Computed values

ScAlTa₂O₈ (space group Imm2, no. 44) | HSE06 | formation energy from the elements: -3.2 eV/atom
ordered CdS₀.₂₅Se₀.₇₅ (space group I4̄2m, no. 121) | r2SCAN | V/N: 28 Å^3/atom
WAs₂ (space group C2/m, no. 12), +3% uniaxial strain along [010] | LDA | DOS near E_F (about ±0.2 eV): 0.441 states/eV per atom
Ti3In (space group I4/mmm) | PBEsol | formation energy from the elements: -0.2 eV/atom
CsBaN₃O₆ (space group R3, no. 146) | r2SCAN (remark: doubtful) | directional harmonic mean hole mass ⟨1/m_h*⟩⁻¹: 3.683 m_e
CaRu₂GeP (space group Fmm2, no. 42) | HSE06 | DOS near E_F (about ±0.4 eV): 0.333 states/eV per atom | highest phonon frequency at q = 0 for the cell used in the calculation: 395.4 cm^-1
SrNiAu₂ (space group R3m, no. 160) | r2SCAN | DOS near E_F (about ±0.2 eV): 0.515 states/eV per atom | Fermi-surface average of v_F: 5.419 10⁵ m/s
Sc₂Se₃ (space group P2₁/m, no. 11) | PBEsol (remark: doubtful) | average ε_∞: 9.625 | long-wavelength index of refraction (isotropic average): 3.102
ordered In₀.₅Al₀.₅N (space group R3̄m, no. 166), +2.4% biaxial strain in the (0001) plane | HSE06 | calculated minimum direct band gap: 3.075 eV; vs measured: In0.5Al0.5N (alloy, wurtzite, P63mc): optical gap 2.56 eV (film, sputtered on sapphire, degenerate n-type 10^20-10^21 cm-3, Burstein-Moss shifted)
Hg₃SSe₂ (space group P3m1, no. 156), -2.4% uniaxial strain along [11-20], other dimensions held | PBE0 (remark: doubtful: the k-mesh, or the interpolation on it, may be too coarse) | calculated minimum direct band gap: 0.546 eV
LaYRu₂Co₂B₄ (space group C222, no. 21), +0.75% uniaxial strain along [100] | r2SCAN (remark: without LO-TO splitting) | highest phonon wavenumber at q = 0 (without LO–TO splitting): 727 cm^-1
HfCo₂Au (space group P4/mmm, no. 123) | r2SCAN | DOS near E_F (about ±0.2 eV): 0.313 states/eV per atom | Fermi-surface average of v_F: 3.456 10⁵ m/s | spin polarization ratio near the Fermi energy: -61.86 % | maximum atom-resolved spin moment: 0.769 Bohr magnetons
B2PSb (space group R3m) | MACE-MPA-0+D3(BJ) (machine-learned potential) | formation energy from the elements: 0.1 eV/atom
Mg₄SnSe₂Te₃ (space group R3m, no. 160), +2% biaxial strain in the (0001) plane | HSE06 | calculated energy band gap: 0.4 eV
Hf₂N (space group R3̄m, no. 166) | r2SCAN | DOS near E_F (about ±0.2 eV): 0.683 states/eV per atom | Fermi-surface average of v_F: 4.044 10⁵ m/s | second-order elastic constant C11: 334.2 GPa | second-order elastic constant C12: 109.5 GPa | second-order elastic constant C13: 103.3 GPa | second-order elastic constant C33: 332.5 GPa
TaReS₃Te (space group P3m1, no. 156) | rev-vdW-DF2 | V/N: 20 Å^3/atom
Hf₂TaSn (space group Cmcm, no. 63) | r2SCAN | softest optical mode frequency at q = 0 (negative if unstable): 70.81 cm^-1
MoNi₂Al (space group P4/mmm, no. 123) | PET-OMAD-S (machine-learned potential) | second-order elastic constant C44: 144.6 GPa | Hill-averaged Poisson ratio: 0.310 | speed of sound (longitudinal, polycrystalline): 6.277 km/s | S-wave velocity of the polycrystalline material: 3.296 km/s | Debye temperature derived from elastic moduli: 477.0 K
NiCuAl₂ (space group P3m1, no. 156) | SevenNet-l3i5 (machine-learned potential) | second-order elastic constant C44: 46.13 GPa | Hill-averaged Poisson ratio: 0.364 | speed of sound (longitudinal, polycrystalline): 5.592 km/s | S-wave velocity of the polycrystalline material: 2.584 km/s | Debye temperature derived from elastic moduli: 364.1 K
CsAu₂F₃ (space group Immm, no. 71), on the lattice of CsAg2F3 | PBEsol (remark: without LO-TO splitting) | highest phonon wavenumber at q = 0 (without LO–TO splitting): 243 cm^-1
Ga₂NAs (space group P4̄m2, no. 115) | SCAN0 | calculated minimum direct band gap: 1.408 eV
Ag₂HgGeS₄ (space group I4̄2m, no. 121) | PBEsol | second-order elastic constant C44: 23.81 GPa | highest phonon frequency at q = 0 for the cell used in the calculation: 363.0 cm^-1 | Hill-averaged Poisson ratio: 0.378 | speed of sound (longitudinal, polycrystalline): 3.947 km/s | S-wave velocity of the polycrystalline material: 1.747 km/s | Debye temperature derived from elastic moduli: 208.1 K
Mg₃PdGa₂Al₃ (space group P6̄2m, no. 189) | rev-vdW-DF2 | formation energy from the elements: -0.3 eV/atom
HfTaZnGa (space group I4̄m2, no. 119) | LDA | softest optical mode frequency at q = 0 (negative if unstable): 111.2 cm^-1
InGaAsSb (space group P4mm, no. 99), +1.5% biaxial strain in the (001) plane | r2SCAN | V/N: 27 Å^3/atom
ordered ZnS₀.₆Te₀.₄ (space group C2, no. 5), -3% uniaxial strain along [010] | r2SCAN | V/N: 23 Å^3/atom
Pb₂Si₃C₃ (space group Pm, no. 6) | r2SCAN+SOC | DOS near E_F (about ±0.2 eV): 0.281 states/eV per atom
La₂NbAsO₈ (space group I4̄m2, no. 119), +2% biaxial strain in the (100) plane | MACE-MPA-0 (machine-learned potential) | V/N: 17 Å^3/atom
Ba₂C (space group P4/nmm, no. 129) | PBEsol | DOS near E_F (about ±0.2 eV): 1.300 states/eV per atom | direction-averaged Drude plasma frequency: 1.545 eV | ab-plane unscreened plasma frequency: 1.741 eV | c-axis Drude plasma frequency: 1.050 eV | mean ρ_0 × λ over crystal directions: 41.70 10⁻¹⁶ Ω m² | ab-plane ρ × λ: 33.48 10⁻¹⁶ Ω m²
CdZn₂S₃ (space group I4̄m2, no. 119), +3% biaxial strain in the (001) plane | r2SCAN | cell parameter a: 4.019 angstrom | unit cell dimension c: 16.19 angstrom | ρ: 4.310 g/cc | mean nearest-neighbor separation: 2.394 angstrom | min. Zn–1NN distance: 2.366 angstrom | maximum distance from Zn to its first-shell neighbors: 2.367 angstrom
BaSrZr₂O₆ (space group I4̄2m, no. 121) | AM05 | V/N: 14 Å^3/atom
MoVSe₄ (space group P6̄m2, no. 187) | BEEF-vdW (remark: doubtful: the gap is so narrow that the bands may be crossed or inverted) | calculated energy band gap: 0.1 eV